Simulation summary

alpha-Al$_2$O$_3$ (R$\bar{3}$c), O$_{i}$–O$_{i}$ center, charge -1, spin 1/2, about C1 symmetry, nucleus: O with 4 Al at 1.83 to 1.99 Å, 2.29 Å from the atom with the most spin; HSE06 (remark: this charge is never the stable one); isotropic hyperfine parameter a for ¹⁷O: -10.2 MHz; ¹⁷O axial hyperfine parameter b with A∥ = a + 2b: -3.29 MHz; eQV_zz/h at the ¹⁷O nucleus: 2.47 MHz; nuclear quadrupole coupling asymmetry η: 0.46; spin density integrated over the atom's Voronoi cell: 0.017 electrons; s-projected spin magnetization within the atom's PAW sphere: 0.001 electrons
monoclinic HfO2 (P21/c), Sn on Hf's site, charge -1, spin 1/2, about C1 symmetry, nucleus: O with 2 Hf at 2.01 to 2.10 Å and 1 Sn at 2.06 Å, 2.06 Å from the atom with the most spin; DD-PBE0 on HSE06 geometries (remark: this charge is never the stable one); isotropic hyperfine parameter a for ¹⁷O: -63.1 MHz; ¹⁷O axial hyperfine parameter b with A∥ = a + 2b: -9.55 MHz; eQV_zz/h at the ¹⁷O nucleus: -2.04 MHz; spin density integrated over the atom's Voronoi cell: 0.061 electrons